[DFT-r2SCAN] Nb2Sn [I4/mmm]: phonon energy at 50% accumulation of the 77 K electrical resistivity = 18 meV
[PBEsol + spin-orbit coupling] ScSnZn [P63/mmc, #194]: phonon energy at 50% accumulation of the 77 K electrical resistivity = 11 meV
[DFT-r2SCAN] BaPtSn3 [I4mm, #107]: phonon energy at 50% accumulation of the 77 K electrical resistivity = 9.6 meV
[DFT-r2SCAN] Pt2Si2Sn [P63/mmc, #194]: phonon energy at 50% accumulation of the 77 K electrical resistivity = 9.2 meV
[DFT-r2SCAN] Sr10Si10O [Immm]: phonon energy at 50% accumulation of the 77 K electrical resistivity = 6.9 meV
[DFT-r2SCAN] Ge6V6Y [P6/mmm, #191]: phonon energy at 50% accumulation of the 77 K electrical resistivity = 16 meV
[DFT-r2SCAN] LaMg7Zn5 [Imm2]: phonon energy at 50% accumulation of the 77 K electrical resistivity = 11 meV
[DFT-r2SCAN] Au2Ca [Imma, #74]: phonon energy at 50% accumulation of the 77 K electrical resistivity = 5.3 meV